First-principles data

Tl2SrTe2 (space group R-3m) by r²SCAN+rVV10 => E<sub>hull</sub> 27 meV/atom, crystal binding energy relative to isolated atoms 3.33 eV atom⁻¹, theoretical density 6.93 g/cm3, spin-orbit-corrected formation energy per atom -0.955 eV atom⁻¹
Sr2CuZn4Ga3 (space group P-4m2) by r²SCAN (remark: metallic, and in good metals electrons carry most of the heat) => Pugh's ratio B/G 2.40, longitudinal wave velocity 4.02 km s⁻¹, shear-wave speed c<sub>s</sub> 2.08 km s⁻¹, average sound speed v<sub>avg</sub> 2.33 km s⁻¹, Debye temperature (Θ<sub>D</sub>) 257 K, minimum lattice thermal conductivity κ<sub>min</sub> 0.62 W/mK
BiFeIO<sub>6</sub> (space group No. 163) by r²SCAN shifted to the HSE06 gap => n<sub>o</sub>(589 nm) 1.07, RI at 589 nm (along c) 2.38
Y<sub>5</sub>SbTe<sub>4</sub> (space group No. 139) by r²SCAN+rVV10 => formation energy from the elements -1.54 eV atom⁻¹